Simulation summary

the reaction CH3C(CH2)N* → CH3CN* + CH2* on Si-terminated CoSi2(111) precovered with 2.7 Co per nm² (1.12 nm² cell) was studied in harmonic transition-state theory on rev-vdW-DF2 (remark: this method missed its lab check on clean surfaces' barriers), where its log10 of the forward rate constant in s⁻¹ (200 °C) equals -0.3, its log10 of the forward rate constant in s⁻¹ (300 °C) equals 2.1, its log10 of the forward rate constant in s⁻¹ (400 °C) equals 3.9 and its log10 of the backward rate constant in s⁻¹ (300 °C, per site at unit coverages) equals 5.5.

Within harmonic transition-state theory on rev-vdW-DF2, the reaction HCHO* → HCO* + H* on Mo(110) precovered with 3.6 PF3 per nm² (1.12 nm² cell) (remark: this method missed its lab check on clean surfaces' barriers) is found to have a log10 of the forward rate constant in s⁻¹ (200 °C) of 9.9, a log10 of the forward rate constant in s⁻¹ (300 °C) of 10.5, a log10 of the forward rate constant in s⁻¹ (400 °C) of 10.9 and a log10 of the backward rate constant in s⁻¹ (300 °C, per site at unit coverages) of 5.9.

CH₂CNH* dissociation to CH₂CN* + H* on the HfN(100) surface exposing both Hf and N was studied in harmonic transition-state theory on r2SCAN+rVV10//rev-vdW-DF2 (remark: the same calculation in rev-vdW-DF2 missed its lab check on barriers), where its log10 of the forward rate constant in s⁻¹ (200 °C) equals 2.3, its log10 of the forward rate constant in s⁻¹ (300 °C) equals 4.3, its log10 of the forward rate constant in s⁻¹ (400 °C) equals 5.7, its log10 of the backward rate constant in s⁻¹ (300 °C, per site at unit coverages) equals -2.6 and its log10 of the reaction probability per collision from the gas (300 °C) equals 0.0.

Within harmonic transition-state theory on r2SCAN+rVV10//rev-vdW-DF2, the reaction O2* → 2 O* on Ru(10-15) precovered with 0.6 cymene per nm² (1.69 nm² cell, cymene: p-cymene) (remark: the same calculation in rev-vdW-DF2 missed its lab check on clean surfaces' barriers; an adsorbed state may be short-lived; it may split as it lands; the search may have missed a lower arrangement of the layer) is found to have a log10 of the forward rate constant in s⁻¹ (200 °C) of 10.4, a log10 of the forward rate constant in s⁻¹ (300 °C) of 10.9 and a log10 of the forward rate constant in s⁻¹ (400 °C) of 11.2.

SiH₃N(CH₃)₂* → N(CH₃)₂* + SiH₃* on Br-precovered, Si-terminated Mo₃Si(110) (7.4 Br/nm²) (A = 1.35 nm²) was studied in harmonic transition-state theory on optB88-vdW//rev-vdW-DF2 (remark: the same calculation in rev-vdW-DF2 missed its lab check on clean surfaces' barriers; may be too fast, as any rise to the separated fragments isn't counted), where its log10 of the forward rate constant in s⁻¹ (200 °C) equals -29.4, its log10 of the forward rate constant in s⁻¹ (300 °C) equals -22.7, its log10 of the forward rate constant in s⁻¹ (400 °C) equals -17.9 and its log10 of the reaction probability per collision from the gas (300 °C, if the layer doesn't block it) equals -34.3.

Within harmonic transition-state theory on optB88-vdW//rev-vdW-DF2, the dissociation of HCO* into CH* and O* on the Si-terminated HfSi(210) surface (lattice parameters b < c < a) (remark: the same calculation in rev-vdW-DF2 missed its lab check on barriers) is found to have a log10 of the forward rate constant in s⁻¹ (200 °C) of 6.6, a log10 of the forward rate constant in s⁻¹ (300 °C) of 7.7, a log10 of the forward rate constant in s⁻¹ (400 °C) of 8.5 and a log10 of the backward rate constant in s⁻¹ (300 °C, per site at unit coverages) of -7.0.

Al(C₂H₅)₃* + CuI* → Al(C₂H₅)₃I* + Cu* over the Al/Cu-terminated (101) face of theta-CuAl₂ was studied in harmonic transition-state theory on rev-vdW-DF2 (remark: this method missed its lab check on barriers; only an estimate, as no saddle converged), where its log10 of the forward rate constant in s⁻¹ (200 °C, per site at unit coverages) equals -0.8, its log10 of the forward rate constant in s⁻¹ (300 °C, per site at unit coverages) equals 1.4, its log10 of the forward rate constant in s⁻¹ (400 °C, per site at unit coverages) equals 2.9 and its log10 of the backward rate constant in s⁻¹ (300 °C, per site at unit coverages) equals 4.0.

Within harmonic transition-state theory on rev-vdW-DF2, scission of surface-bound CH₂CH into surface-bound CH₂ and CH on the Al/Ru termination of RuAl(110) (remark: this method missed its lab check on barriers) is found to have a log10 of the forward rate constant in s⁻¹ (200 °C) of 3.0, a log10 of the forward rate constant in s⁻¹ (300 °C) of 4.8, a log10 of the forward rate constant in s⁻¹ (400 °C) of 6.1 and a log10 of the backward rate constant in s⁻¹ (300 °C, per site at unit coverages) of 1.8.

Within harmonic transition-state theory on optB88-vdW//rev-vdW-DF2, CH₃C(O)₂CHC(CH)O* → CH₃C(O)₂CHC(C)O* + H* on Rh(100) (remark: the same calculation in rev-vdW-DF2 missed its lab check on barriers) is found to have a log10 of the forward rate constant in s⁻¹ (200 °C) of 6.3, a log10 of the forward rate constant in s⁻¹ (300 °C) of 7.6, a log10 of the forward rate constant in s⁻¹ (400 °C) of 8.5 and a log10 of the backward rate constant in s⁻¹ (300 °C, per site at unit coverages) of 6.1.

HCl(ads) → Cl(ads) + H(ads) on Ni/Si-terminated NiSi(111) with a preadsorbed Cl coverage of 6.9 nm⁻² (A = 1.16 nm²) was studied in harmonic transition-state theory on optB88-vdW//rev-vdW-DF2 (remark: the same calculation in rev-vdW-DF2 missed its lab check on clean surfaces' barriers), where its log10 of the forward rate constant in s⁻¹ (200 °C) equals 5.4, its log10 of the forward rate constant in s⁻¹ (300 °C) equals 6.5, its log10 of the forward rate constant in s⁻¹ (400 °C) equals 7.4 and its log10 of the reaction probability per collision from the gas (300 °C, if the layer doesn't block it) equals -5.0.

Within harmonic transition-state theory on rev-vdW-DF2, the reaction Ti(CH3CH(CH3)O)* → TiO* + CH3CHCH3* on N/Ti-terminated TiN(100) (remark: this method missed its lab check on barriers) is found to have a log10 of the forward rate constant in s⁻¹ (200 °C) of 5.3, a log10 of the forward rate constant in s⁻¹ (300 °C) of 6.8, a log10 of the forward rate constant in s⁻¹ (400 °C) of 7.9 and a log10 of the backward rate constant in s⁻¹ (300 °C, per site at unit coverages) of 0.6.

the reaction AlH2(acac)* → AlH2* + acac* on Al/Cu-terminated η2-CuAl(001) (axes b < c < a) (acac: acetylacetonate) was studied in harmonic transition-state theory on RPBE//rev-vdW-DF2 (remark: no saddle was found on the path), where its log10 of the forward rate constant in s⁻¹ (200 °C) equals 6.6, its log10 of the forward rate constant in s⁻¹ (300 °C) equals 8.4, its log10 of the forward rate constant in s⁻¹ (400 °C) equals 9.6, its log10 of the backward rate constant in s⁻¹ (300 °C, per site at unit coverages) equals 9.9 and its log10 of the reaction probability per collision from the gas (300 °C) equals -2.2.

Within harmonic transition-state theory on RPBE//rev-vdW-DF2, the reaction AlH(N(CH3)3)* → Al(N(CH3)3)* + H* on Al-terminated D023-ZrAl3(110) is found to have a log10 of the forward rate constant in s⁻¹ (200 °C) of 9.5, a log10 of the forward rate constant in s⁻¹ (300 °C) of 10.1, a log10 of the forward rate constant in s⁻¹ (400 °C) of 10.5 and a log10 of the backward rate constant in s⁻¹ (300 °C, per site at unit coverages) of 9.0.

Within harmonic transition-state theory on optB88-vdW//rev-vdW-DF2, the reaction SiI4* → SiI3* + I* on Si/Ti-terminated Ti5Si3(0001) (remark: the same calculation in rev-vdW-DF2 missed its lab check on barriers; the program warned about an electronic state; an earlier saddle may be higher; it probably has a faster way to split; no saddle, and the path may rise further) is found to have a log10 of the forward rate constant in s⁻¹ (200 °C) of 12.3, a log10 of the forward rate constant in s⁻¹ (300 °C) of 12.3, a log10 of the forward rate constant in s⁻¹ (400 °C) of 12.2, a log10 of the backward rate constant in s⁻¹ (300 °C, per site at unit coverages) of -16.5 and a log10 of the reaction probability per collision from the gas (300 °C) of 0.0.

Within harmonic transition-state theory on optB88-vdW//rev-vdW-DF2, the reaction Al(CH₃CH(CH₂)CH₃)(Cp)* → Al(Cp)* + CH₃CH(CH₂)CH₃* on Al-terminated Al₃Ti(110) (remark: the same calculation in rev-vdW-DF2 missed its lab check on barriers; no saddle, as the path falls straight to the products) is found to have a log10 of the forward rate constant in s⁻¹ (200 °C) of 10.3, a log10 of the forward rate constant in s⁻¹ (300 °C) of 10.7, a log10 of the forward rate constant in s⁻¹ (400 °C) of 11.0 and a log10 of the backward rate constant in s⁻¹ (300 °C, per site at unit coverages) of 10.4.

the reaction Co(tmeda)Cl2* + Si* → Co(tmeda)Cl* + SiCl* on Co(0001) (tmeda: tetramethylethylenediamine) was studied in harmonic transition-state theory on optB88-vdW//rev-vdW-DF2 (remark: the same calculation in rev-vdW-DF2 missed its lab check on barriers; a bond is so stretched that an adsorbate may be little more than its pieces; close to its periodic image, so may depend on the cell's size; only an estimate, as no saddle converged; further bonds break past the saddle), where its log10 of the forward rate constant in s⁻¹ (200 °C, per site at unit coverages) equals 8.4, its log10 of the forward rate constant in s⁻¹ (300 °C, per site at unit coverages) equals 9.2 and its log10 of the forward rate constant in s⁻¹ (400 °C, per site at unit coverages) equals 9.8.

the reaction Ti(N(CH3)2)2Cl2* → Ti(N(CH3)2)2Cl* + Cl* on Al-terminated γ-TiAl(110) precovered with 7.3 Cl per nm² (A = 1.37 nm²) was studied in harmonic transition-state theory on RPBE//rev-vdW-DF2 (remark: the surface itself rearranges; the layer rearranges into a lower form than its reference; the layer has a lower arrangement that the search missed; the saddle has no imaginary mode on a rigid slab; counts from the reactant's rearranged layer; the top may be too high, as its layer is in a higher form than the reactant's; the search may have missed a lower arrangement of the layer; may include a further rebuilding of the surface; the layer is metastable; may be too fast, as any rise to the separated fragments isn't counted; the reactant is unbound in this method, so this means little), where its log10 of the forward rate constant in s⁻¹ (200 °C) equals -22.4, its log10 of the forward rate constant in s⁻¹ (300 °C) equals -17.1 and its log10 of the forward rate constant in s⁻¹ (400 °C) equals -13.5.

Within harmonic transition-state theory on optB88-vdW//rev-vdW-DF2, 1,3-CHD_ads → cyclo[CH₂CHCHCHCHCH]_ads + H_ads on the (111) facet of Pt (chd: 1,3-cyclohexadiene) (remark: the same calculation in rev-vdW-DF2 missed its lab check on barriers) is found to have a log10 of the forward rate constant in s⁻¹ (200 °C) of 6.1, a log10 of the forward rate constant in s⁻¹ (300 °C) of 7.4, a log10 of the forward rate constant in s⁻¹ (400 °C) of 8.2, a log10 of the backward rate constant in s⁻¹ (300 °C, per site at unit coverages) of 4.3 and a log10 of the reaction probability per collision from the gas (300 °C) of 0.0.

Within harmonic transition-state theory on r2SCAN+rVV10//rev-vdW-DF2, the reaction AlI3* → AlI2* + I* on Al/Ni-terminated NiAl(110) precovered with 7.5 Cl per nm² (0.94 nm² cell) (remark: the same calculation in rev-vdW-DF2 missed its lab check on clean surfaces' barriers; it may split as it lands; the saddle has no imaginary mode on a rigid slab; may be too fast, as any rise to the separated fragments isn't counted) is found to have a log10 of the forward rate constant in s⁻¹ (200 °C) of 7.8, a log10 of the forward rate constant in s⁻¹ (300 °C) of 8.6 and a log10 of the forward rate constant in s⁻¹ (400 °C) of 9.2.

Within harmonic transition-state theory on rev-vdW-DF2, CH₃CH₂CHCH₂* → CH₃CHCHCH₂* + H* on Ir(100) (remark: this method missed its lab check on barriers) is found to have a log10 of the forward rate constant in s⁻¹ (200 °C) of 10.3, a log10 of the forward rate constant in s⁻¹ (300 °C) of 10.7, a log10 of the forward rate constant in s⁻¹ (400 °C) of 10.9, a log10 of the backward rate constant in s⁻¹ (300 °C, per site at unit coverages) of 4.6 and a log10 of the reaction probability per collision from the gas (300 °C) of 0.0.

Within harmonic transition-state theory on RPBE//rev-vdW-DF2, the reaction H2* + I* → HI* + H* on Si-terminated Mo5Si3(110) is found to have a log10 of the forward rate constant in s⁻¹ (200 °C, per site at unit coverages) of -5.3, a log10 of the forward rate constant in s⁻¹ (300 °C, per site at unit coverages) of -2.8, a log10 of the forward rate constant in s⁻¹ (400 °C, per site at unit coverages) of -0.9 and a log10 of the backward rate constant in s⁻¹ (300 °C, per site at unit coverages) of 10.2.

SiCl₃I(ads) → SiCl₃(ads) + I(ads) on C54-TiSi₂(131) (Si/Ti termination, a < b < c) was studied in harmonic transition-state theory on r2SCAN+rVV10//rev-vdW-DF2 (remark: the same calculation in rev-vdW-DF2 missed its lab check on barriers; an adsorbate has partly split; it probably has a faster way to split), where its log10 of the forward rate constant in s⁻¹ (200 °C) equals 11.3, its log10 of the forward rate constant in s⁻¹ (300 °C) equals 11.5 and its log10 of the forward rate constant in s⁻¹ (400 °C) equals 11.6.

Within harmonic transition-state theory on r2SCAN+rVV10//rev-vdW-DF2, the dissociation of MoOBr₃* into MoBr₃* and O* on Si-terminated hexagonal MoSi₂(101̄1) (remark: the same calculation in rev-vdW-DF2 missed its lab check on barriers; the surface itself rearranges; further bonds break past the saddle) is found to have a log10 of the forward rate constant in s⁻¹ (200 °C) of 2.8, a log10 of the forward rate constant in s⁻¹ (300 °C) of 4.5, a log10 of the forward rate constant in s⁻¹ (400 °C) of 5.8 and a log10 of the backward rate constant in s⁻¹ (300 °C, per site at unit coverages) of 2.8.

the surface reaction SiBrCl(ads) → SiCl(ads) + Br(ads) on ScSi(010) with mixed Sc/Si termination (c < a < b) was studied in harmonic transition-state theory on RPBE//rev-vdW-DF2 (remark: the saddle is mainly another motion than the bond's breaking), where its log10 of the forward rate constant in s⁻¹ (200 °C) equals 12.2, its log10 of the forward rate constant in s⁻¹ (300 °C) equals 12.2 and its log10 of the forward rate constant in s⁻¹ (400 °C) equals 12.2.

AlH(CH₃)₂* dissociation to AlH(CH₃)* and CH₃* on Al–Rh-terminated RhAl(110) with an adlayer of 15.8 Al atoms nm⁻² (A = 1.01 nm²) was studied in harmonic transition-state theory on RPBE//rev-vdW-DF2 (remark: the surface itself rearranges), where its log10 of the forward rate constant in s⁻¹ (200 °C) equals 12.0, its log10 of the forward rate constant in s⁻¹ (300 °C) equals 12.1, its log10 of the forward rate constant in s⁻¹ (400 °C) equals 12.2 and its log10 of the reaction probability per collision from the gas (300 °C) equals 0.0.

Within harmonic transition-state theory on r2SCAN+rVV10//rev-vdW-DF2, the elementary step SiH₃Cl* → SiH₂Cl* + H* on the Cl-precovered (8.9 per nm²) Si-terminated IrSi(011) surface, axes b < a < c (A = 1.57 nm²) (remark: the same calculation in rev-vdW-DF2 missed its lab check on clean surfaces' barriers; the saddle has no imaginary mode on a rigid slab; DFT didn't follow the whole path) is found to have a log10 of the forward rate constant in s⁻¹ (200 °C) of 4.7, a log10 of the forward rate constant in s⁻¹ (300 °C) of 5.7 and a log10 of the forward rate constant in s⁻¹ (400 °C) of 6.5.